DFT results

- low-density amorphous InGaZnO4 (5.24 g/cm³), O atom (bonded to 1 In, 1 Ga and 1 Zn at 1.83 to 2.21 Å), quenched structure 8, no defects: HSE06 on r2SCAN geometries (remark: such values missed their lab check; a learned potential made the glass) electric quadrupole coupling constant C_Q of the O-17 nucleus 5.14 MHz